H/Si(111) (initially one H atop each surface Si) with 3.5 × 10¹⁴ cm⁻² of added HF, recoil ejection of F from the surface, kick along the outward normal to the F atom, which has 1 F-Si bond to the surface and lies 0.28 Å below the highest atom, 1.15 nm² cell at 0 K, one trajectory after a recoil of 4.66 eV, the departing fragment being the kicked atoms with any ligands that hung on them, less any that have broken away / r2SCAN molecular dynamics (remark: may be off, as the trajectory didn't conserve energy well) / peak binding force on the escaping fragment 4.21 eV/Å / fragment rise at F_max 1.25 Å
hydroxylated MgO(111) (13.1 bridging OH/nm²), Cl atom (bonded to B; accepting 2 H bonds from O; one of 3 alike) of intact adsorbed BCl3, coverage 1.09 per nm² / HSE06 ΔSCF on r2SCAN+rVV10 geometries (remark: not checked against measurements; a bond of the surface opens) / EB(Cl 2p3/2) − EB(Cl 2p3/2, Cl bonded to B in BCl₃ gas) -5.26 eV
cleavage of the Si-N bond in Si(OH)F₂-NHSiH₃ (Si3N4 cluster model) by aqueous F⁻ in the presence of NH₄⁺, 3 further explicit waters, etchant at 1 mol/L, its parts already together, associative path / ωB97M-V/C-PCM//B3LYP-D4 (remark: this method missed its lab check) / ΔG(isolated reactants → Si–N cleavage TS4) at 25 °C 18.5 kJ mol⁻¹ / ΔG of the product complex vs. separated reactants (25 °C) -36.2 kJ mol⁻¹
Pd on Ru's site in amorphous Ru37Ta37N26, mean over sites / r²SCAN (remark: not checked against measurements; a learned potential made the glass; some hops end in hardly any well; only 2 sites gave a value; sites were chosen for an easy hop of the host's atom) / vacancy-mediated migration barrier into an adjacent Ru vacancy 0.79 eV / difference in vacancy-mediated diffusion activation energy from Ru self-diffusion, taken as barrier difference less vacancy binding energy -0.73 eV
InAlP₂ (space group P-4m2) with 12.5% of the Al atoms replaced by Si (1.4×10²¹ cm⁻³), ordered alloy, periodic array of neutral dopants, at the undoped r2SCAN lattice, no spin-orbit coupling / r²SCAN (remark: the same calculation in HSE06 missed its lab check) / m*_opt ∥ c (undoped host, rigid bands, same n) 0.370 m₀ / optical effective mass perpendicular to the c axis (undoped host, rigid bands, same electron concentration) 0.497 m₀
Zr [P63/mmc], In migration by the vacancy mechanism, on Zr's site, paired with a vacancy of Zr / RPBE on r2SCAN geometries (remark: not checked against measurements) / Em in the (001) plane 0.74 eV / upper bound on the 3D migration barrier 0.82 eV / maximum saddle-point energy of the dopant-moving jumps, with the lowest dopant–vacancy pair as zero 0.72 eV / Eb(solute–vacancy), with Eb > 0 for attraction 0.05 eV
In dopant at the fcc-Cu Σ27[11̄0](115) STGB, substituting for Cu 1.4 Å from the boundary plane, one solute atom per 1.00 nm² / r²SCAN (remark: this method missed its lab check) / solute binding energy relative to a substitutional site in bulk Cu, negative if bound -0.17 eV
NF₃ on aminated m-HfO₂(001) (3.8 bridging NH₂ and 3.8 bridging OH per nm²), coverage 0.95 per nm², reacted: split into NF2 (on N) and F (on Hf), 1 F-N bond opened / rev-vdW-DF2//r2SCAN+rVV10 (remark: not checked against measurements; the surface is metastable, as it has a lower form; other products may be lower) / reaction energy for chemisorption from the gas, with reaction at the surface (negative = exothermic) -2.57 eV
In-Zn-O in the amorphous phase (In:Zn at. ratio 2:1), O atom (neighbours In at 2.21 Å (which has 5 O), In at 2.29 Å (5 O), In at 2.31 Å (5 O), In at 2.39 Å (5 O); 1.84 Å from the defect) at an O vacancy (charge +2; the missing O was bonded to 4 In and 1 Zn; nearest metals In at 2.3 Å, In at 2.3 Å, Zn at 2.4 Å, In at 2.4 Å and In at 2.5 Å), 1 eV broadening, energy scale calibrated to ZnO's measured peak / r2SCAN with half a core hole (remark: such values missed their lab check; a learned potential made the glass) / O K-edge absorption threshold (taken at a cross-section of 0.25 Mb) 530.82 eV / centre of gravity of the oxygen K-edge X-ray absorption spectrum over 528–548 eV 537.75 eV / photon energy of the 1st of 2 absorption maxima at the oxygen K edge 532.6 eV / O K-edge NEXAFS peak energy (2nd peak out of 2) 537.5 eV
clean InN(0001)-(2×2) with In adatoms, reaction PH3(g) → PH2* + H* (dissociative adsorption; PH2 goes to the In rest atom and H to the In adatom) at an adatom and the nearest rest atom (bare In and bare In), 1.30 nm² cell / HSE06-D3(BJ)//r2SCAN+rVV10 (remark: r2SCAN+rVV10 missed its lab check on barriers; its electronic state is in doubt) / transition-state energy relative to the separated reactants -0.38 eV / reverse reaction barrier 1.12 eV
Rh-on-Rh(100) thermal ALD (precursor: Rh(acac)(CO)₂, first co-reactant: O₂, second co-reactant: H₂), doses: 10 Pa for 2 s then 100 Pa for 10 s then 100 Pa for 10 s, with 5 s purges, acac: acetylacetonate / a mean-field microkinetic model on rev-vdW-DF2 (worse than guessing on published processes) (remark: this model missed its lab check; the model has no sink for the precursor's carbon, so any that stays limits growth; saturation is unsure, as dense layers rebuild the surface; self-limited growth) / net Rh gain per ALD cycle at a substrate temperature of 100 °C 2.0 atoms/nm² / net Rh gain per ALD cycle at a substrate temperature of 200 °C 3.3 atoms/nm² / net Rh gain per ALD cycle at a substrate temperature of 300 °C 4.0 atoms/nm² / net Rh gain per ALD cycle at a substrate temperature of 400 °C 3.9 atoms/nm²
ZrSiO4 [I41/amd], P on Si's site next to interstitial H, charge 0, Cs symmetry, local vibrational mode: the 4th highest of 5, in a phonon gap / r²SCAN (remark: its lab check passed, but had no case like this) / mode frequency (harmonic) 821 1/cm / harmonic frequency with the defect's H replaced by D 775 1/cm
interstitial hydrogen in low-density amorphous InGaZnO₄ (5.24 g/cm³), mean over samples / r2SCAN + transition-state theory (remark: a learned potential made the glass; the activation energy is too high, to judge by measurements) / log D (base 10, D in cm²/s) for the +1 charge state at 100 °C -17.5 / log D (base 10, D in cm²/s) for the +1 charge state at 200 °C -14.2 / log D (base 10, D in cm²/s) for the +1 charge state at 300 °C -12.1 / log D (base 10, D in cm²/s) for the +1 charge state at 400 °C -10.7
substitutional Re on the Zr site in amorphous Cu₅₀Zr₅₀, mean over sites / r²SCAN (remark: a learned potential made the glass) / net atomic charge of Re from Bader analysis -1.24 e / QTAIM atomic volume of Re 23.8 Å³ / Re magmom 0 μ_B / shortest interatomic distance from Re 2.72 Å
the reaction AlH(CH3)2* → AlH(CH3)* + CH3* on Al-terminated RuAl(100) precovered with 2.5 Me-amd per nm², 1.61 nm² cell, Me-amd: N,N'-dimethylacetamidinate / harmonic transition-state theory on r2SCAN+rVV10//rev-vdW-DF2 (remark: the same calculation in rev-vdW-DF2 missed its lab check on clean surfaces' barriers) / base-10 logarithm of the forward reaction rate constant in s⁻¹ at 200 °C 1.1 / base-10 logarithm of the forward reaction rate constant in s⁻¹ at 300 °C 3.3 / base-10 logarithm of the forward reaction rate constant in s⁻¹ at 400 °C 4.8 / log10(k_rev/s⁻¹) at 300 °C, per site at unit coverages 5.1 / log10(reaction probability per collision from the gas) at 300 °C, site blocking by the layer ignored 0.0
rutile SnO₂, gold-on-tin substitution, net spin 1 μB at charge 0 and 2 μB at charge -1 / HSE06 (remark: the spin is unsure; such energies were too low in their lab check) / E_abs for electron photoemission to the conduction band from q = -1 (vertical) 1.34 eV / vertical photoluminescence energy for hole capture at charge -1 1.52 eV
initially unpassivated ZrN(100) with sulfur adsorbed to an areal density of 19.1 atoms/nm², reaction S(g) → S(surface), 0.84 nm² cell / RPBE//r2SCAN+rVV10 (remark: not checked against measurements; a rebuilt layer, which a real surface needn't reach; the slab may be too thin) / coverage-averaged reaction energy, 0 → this coverage -3.27 eV
single Ir adatom on 3% biaxially tensile-strained Au(111) / r2SCAN+rVV10 (remark: this method missed its lab check on metal adatoms; the adatom is metastable, as it's lower once it enters or rearranges the surface; functionals disagree on its spin) / ΔE_ads from the free atom (negative = exothermic) -4.009 eV
non-crystalline La₂Si₂O₇, reaction Si-O + H2 → Si-H + H-O of one molecule with one Si-O bond, at one 1.64 Å bond picked for a low product, with the attacked Si bonded to 4 O, and the leaving O to 1 Si and 2 La at angles of 96° and 108° to the bond / r2SCAN+rVV10 (remark: a learned potential made the glass; other bonds change too) / ZPVE contribution to the reactant-complex energy (w.r.t. the infinitely separated molecule and glass) 0.16 eV / ΔZPE of reaction (vs. free molecule + bare glass) 0.23 eV
Hf [P63/mmc], Pd on Hf's site at the I2 stacking fault on (0001) / RPBE on r2SCAN geometries (remark: not checked against measurements) / segregation energy at the site closest to the fault plane (negative = bound) -0.172 eV / segregation energy at the lowest-energy site near the fault (negative = bound) -0.178 eV
amorphous In-Ga-Zn-O (In:Ga:Zn = 1:3:6), Zn atom (bonded to 3 O; to 4 O without the defect; 1.78 Å from the defect) at an O vacancy (charge 0; the missing O was bonded to 1 Ga and 3 Zn; nearest metals Ga at 1.6 Å, Zn at 1.7 Å, Zn at 1.8 Å, Zn at 2.7 Å and Zn at 3.0 Å) / r²SCAN (remark: not checked against measurements; a learned potential made the glass; with the core hole its sign may differ) / Zn 1s binding energy shift without final-state effects, relative to the Zn average in the defect-free film 0.76 eV / initial-state contribution to the Zn 1s binding energy shift, referenced to the same atom with no defect present 0.47 eV
a-Si₃N₄ surface (4.3 NH₂ nm⁻², 4.3 NH nm⁻²), band of the symmetric N-H stretch of NH2 bonded to Si (the higher in wavenumber of 2 such; one mode per cell) at the reacting site after the step N-H* + SiMe3(NMe2) → N-SiMe3* + HNMe2, 1.2 nm² cell / PBEsol (remark: not checked against measurements; one small patch, and a learned potential made the glass; the product may have lower forms) / IR intensity per cell with the field normal to the surface 0.2 km/mol
Ru(0001) (clean), band of the torsion of CH3 bonded to three Ru (2 modes per cell) at the reacting site before the step AlMe2* → AlMe* + Me* (earlier: AlMe3 monomer dissociates at its bond to Me), 1.0 nm² cell / r2SCAN+rVV10 (remark: not checked against measurements; one Me had left the Al atom beforehand, which the equation doesn't show; other bonds also changed, which the equation doesn't show) / IR intensity per cell with the field normal to the surface 0.0 km/mol
α-AlF3(01-12) at its sixfold site, reaction Al* + 3 F* + HCl(g) → Al vacancy + AlF2Cl(g) + HF(g) at a top Al atom (originally bonded to 6 F), 1.92 nm² cell / r2SCAN+rVV10 (remark: this method missed its lab check on which materials etch) / energy of the overall reaction per atom removed 5.97 eV
wurtzite GaN, molybdenum at an interstitial site, charge +2, spin 1, about Cs symmetry, nucleus: Ga with 4 N at 1.94 to 1.96 Å, 3.68 Å from the atom with the most spin, mean of 2 alike / PBEsol on HSE06 geometries / nuclear quadrupole coupling constant (NQCC) of gallium-69 6.30 MHz / Voronoi atomic spin population ρ 0.009 electrons
surface reaction HCOOH_ads → HCOO_ads + H_ads on Mo(321) with 2.7 × 10¹⁴ cm⁻² of preadsorbed CH₂CHCH₂, 1.11 nm² cell / harmonic transition-state theory on r2SCAN+rVV10//rev-vdW-DF2 (remark: the same calculation in rev-vdW-DF2 missed its lab check on clean surfaces' barriers) / base-10 logarithm of the forward reaction rate constant in s⁻¹ at 200 °C 11.3 / base-10 logarithm of the forward reaction rate constant in s⁻¹ at 300 °C 11.6 / base-10 logarithm of the forward reaction rate constant in s⁻¹ at 400 °C 11.8 / log10(k_rev/s⁻¹) at 300 °C, per site at unit coverages -1.1
adsorbed HBr on Al-terminated Al₃Ti(110) carrying 8.6 pre-adsorbed Br per nm², 1.4 nm² cell / rev-vdW-DF2 (remark: the surface itself rearranges; the layer rearranges into a lower form than its reference; the layer has a lower arrangement that the search missed; may include a further rebuilding of the surface) / intra-adsorbate Br–H bond length 1.45 Å
thermal atomic layer deposition of iridium from Ir(cod)Cp and H₂O on the Ir(100) surface, doses: 10 Pa for 2 s then 100 Pa for 10 s, with 5 s purges, cod: 1,5-cyclooctadiene / a mean-field microkinetic model on optB88-vdW//rev-vdW-DF2 (worse than guessing on published processes) (remark: this model missed its lab check; the model has no sink for the precursor's carbon, so any that stays limits growth; no growth of Ir, with solid C favoured; that may be false, as this functional puts deposition too far uphill) / net Ir gain per ALD cycle at a substrate temperature of 100 °C 0.00 atoms/nm² / net Ir gain per ALD cycle at a substrate temperature of 200 °C 0.00 atoms/nm²
reconstructed OH-terminated amorphous SiO₂ surface with 4.1 HF/nm² added, recoil ejection of SiF2(OH) from the surface, kick along the outward normal to the group SiF2(OH) as a whole, which has 1 Si-O bond to the surface and whose Si lies 2.76 Å below the highest atom, 1.45 nm² cell at 0 K, one trajectory after a recoil of 15.33 eV / r2SCAN molecular dynamics (remark: a learned potential made the glass) / restoring force on SiF₂(OH) at 8.8 fs 5.82 eV/Å / restoring force on SiF₂(OH) at 19.3 fs 5.83 eV/Å / restoring force on SiF₂(OH) at 29.8 fs 5.32 eV/Å / restoring force on SiF₂(OH) at 43.3 fs 4.92 eV/Å / restoring force on SiF₂(OH) at 59.8 fs 4.19 eV/Å / restoring force on SiF₂(OH) at 85.3 fs 2.37 eV/Å
aqueous SiH₂(GeH₃)-GeH₃ + F⁻ reaction (Si–Ge cleavage, SiGe cluster model), no further explicit waters, etchant at 1 mol/L, associative path / ωB97M-V/SMD//B3LYP-D4 (remark: this method missed its lab check; no saddle was found, so a constrained structure stands in for it; with so few waters the separated reactants lie too high, so the etchant seems too reactive) / G(TS1) − G(separated reactants) for Si–F formation at 25 °C 20.0 kJ mol⁻¹ / relative free energy of TS2 at 25 °C (Si-Ge cleavage, separated reactants taken as zero) -9.5 kJ mol⁻¹
amorphous In-Ga-Zn-O (In:Ga:Zn = 4:2:3), In atom (bonded to 6 O; 3.43 Å from the defect) at an O vacancy holding one H (charge -1; as H on metal; the missing O was bonded to 2 In and 1 Ga; nearest metals In at 1.8 Å, In at 1.8 Å, Ga at 2.1 Å, In at 3.1 Å and Ga at 3.2 Å) / r²SCAN (remark: such values missed their lab check, which had only other elements; a learned potential made the glass; it may ionize in a larger cell; metals trap two of the electrons, and in HSE06 such forms are almost never as stable as charge +1) / quadrupole coupling constant C_Q of ¹¹⁵In 138 MHz / quadrupolar asymmetry parameter ηQ 0.17
bare Ta(110), surface Ta atom (bonded to 10 Ta, and to F of the adsorbate; 0.1 Å above the adsorbate-free surface's top heavy atom; one of 6 alike) beside reacted WF6 (split into F4W (on Ta) and 2 × F (on Ta)), coverage 0.81 per nm² / PBEsol ΔSCF on r2SCAN+rVV10 geometries (remark: its lab check passed, but had no case like this; other products may be lower) / Ta 4f7/2 binding energy (referenced to the Fermi level, calibrated to one measured line) 22.17 eV / tantalum 4f7/2 core-electron binding energy shift (ΔCEBE) from the same level in the substrate 0.61 eV